Simulation summary

AlCuF6 (11-20) (space group #148), 4.8 Å thin film by vdW-DF2 → magnetic moment per atom 0.00 Bohr magnetons per atom
FeF2 (space group #12) by WC (remark: not the ground state) → magnetic moment per atom 1.33 Bohr magnetons per atom [experiment: FeF2 (amorphous): saturation moment per atom 1.3 μB (film, approximate; saturated at high field, below 21 K, magnetization)]
CoNb8 (100) (space group #139), 4.8 Å thin film by HSE06 hybrid DFT → magnetic moment per atom 0.27 Bohr magnetons per atom
MnYC2 (space group #194) by DFT (PBEsol) → magnetic moment per atom 0.40 Bohr magnetons per atom